compound; space group; functional; calculated E_g (direct) [eV]
GeSn2Se2Te; #156; BEEF-vdW; 0.562